DFT results

formula; case; theory; remark; result
gas-phase ion-pair dissociation e⁻ + AsO(OH) → As(OH)⁺ + O⁻ + e⁻; -; ωB97M-V//ωB97X-D3(BJ); not checked against measurements; 0 K thermochemical threshold energy 12.42 eV
4H-silicon carbide; Si-site Cu (Cu_Si), 4H polytype, hexagonal (h) Si site, neutral, 3 unpaired electrons, 1e20 defects/cm³; r²SCAN + T-matrix and Boltzmann transport; "this method missed its lab check; leaves out scattering by the defect's spin or reorientation"; "mean rate of pure mass-difference scattering of phonons by defects at 2 THz 0.13 ns⁻¹; mean rate of pure mass-difference scattering of phonons by defects at 3 THz 0.76 ns⁻¹; mean rate of pure mass-difference scattering of phonons by defects at 4 THz 3.2 ns⁻¹; mean rate of pure mass-difference scattering of phonons by defects at 6 THz 48 ns⁻¹; mean rate of pure mass-difference scattering of phonons by defects at 8 THz 130 ns⁻¹; mean rate of pure mass-difference scattering of phonons by defects at 12 THz 52 ns⁻¹"
hydroxylated monoclinic HfO2(-111) slab carrying 2.3 bridging and 2.3 terminal OH groups per square nanometer; band of the O-H stretch of OH bonded to Hf (one mode per cell) at the reacting site before the step O-H* + HfCl4 → O-HfCl3* + HCl, 1.3 nm² cell; GGA-PBEsol; -; average length of the stretching bonds 0.972 Å
bimolecular oxidative-addition reaction between Mo(CO)5(g) and SiH2Cl2(g) producing Mo(SiH2Cl)Cl(CO)5(g); -; transition-state theory with Eckart tunneling on PBE0-D3(BJ)//ωB97X-D3(BJ); "the same calculation in ωB97M-V missed its lab check on rates; may be far slower at low pressure"; "decadic logarithm of the reaction rate constant in cm³ per molecule per second at 100 °C in the high-pressure limit -17.1; decadic logarithm of the reaction rate constant in cm³ per molecule per second at 200 °C in the high-pressure limit -16.7; decadic logarithm of the reaction rate constant in cm³ per molecule per second at 300 °C in the high-pressure limit -16.4; decadic logarithm of the reaction rate constant in cm³ per molecule per second at 400 °C in the high-pressure limit -16.1"
thermal ALD of PtSi on Si-terminated PtSi(011) (axes b < a < c) from Pt(MeCp)(CH3)3, then SiH3N(CH3)2; doses: 10 Pa for 2 s then 100 Pa for 10 s, with 5 s purges; a mean-field microkinetic model on rev-vdW-DF2 (worse than guessing on published processes); "this model missed its lab check; growth from the precursor alone may be false; the model has no sink for the precursor's carbon, so any that stays limits growth; saturation is unsure, as dense layers rebuild the surface; no growth of PtSi, with solid C favoured; that may be false, as this functional puts deposition too far uphill"; "net Pt gain per ALD cycle at a substrate temperature of 300 °C 0.00 atoms/nm²; net Si gain per ALD cycle at a substrate temperature of 300 °C 0.00 atoms/nm²; net Pt gain per ALD cycle at a substrate temperature of 400 °C 0.0073 atoms/nm²; net Si gain per ALD cycle at a substrate temperature of 400 °C 0.0073 atoms/nm²"
clean W(110) surface; "reaction [C11H19O2]* + HfCl4 → Cl* + [C11H19O2]HfCl3* at a full inhibitor layer of 2,2,6,6-tetramethyl-3,5-heptanedione (enol) (bound by Hthd → C11H19O2* + ½ H2; 1.3 per nm²), 1.48 nm² cell"; optB88-vdW//r²SCAN+rVV10; "not checked against measurements; from a constrained structure, not a true saddle; the top may be a constrained point on the way into the layer"; energy of the transition state with respect to the separated reactants 0.19 eV
amorphous ternary oxide containing indium and gallium in a mole ratio of 3 to 1; "O atom (bonded to 4 In; 3.97 Å from the defect) at interstitial H (charge -1; as a hydroxyl; nearest metals Ga at 2.5 Å, In at 2.6 Å, In at 2.9 Å, Ga at 3.0 Å and In at 3.1 Å)"; LAK on r²SCAN geometries; "such values missed their lab check; a learned potential made the glass; metals trap two of the electrons, and in HSE06 such forms are almost never as stable as charge +1"; ¹⁷O QCC (C_Q) 1.68 MHz
free pair of neutral ruthenium and tellurium atoms; lowest electronic state found, spin-unrestricted; scalar-relativistic r²SCAN; -; "net unpaired electron count at an internuclear distance of 0.8 Å 2; net unpaired electron count at an internuclear distance of 0.9 Å 2; net unpaired electron count at an internuclear distance of 1 Å 2; net unpaired electron count at an internuclear distance of 1.1 Å 2; net unpaired electron count at an internuclear distance of 1.2 Å 2; net unpaired electron count at an internuclear distance of 1.3 Å 2"